{"compound": "ordered Sn0.5Ge0.5", "space_group": "P-3m1, No. 164", "system": "(0001) plane strained biaxially by +0.8%", "method": "r2SCAN", "lattice parameter a [Å]": 4.346, "unit-cell edge length c [Å]": 7.180, "crystal density [g/cm^3]": 5.409, "mean distance to the closest neighbouring atom [Å]": 2.635, "minimum distance from Sn to its nearest neighbors [Å]": 2.661, "maximum first-shell Sn–neighbour separation r_max [Å]": 2.757}
{"compound": "Ga4Pb3CaO10", "space_group": "P1, No. 1", "method": "SevenNet-0 (machine-learned potential)", "V/N [Å³ per atom]": 13.8}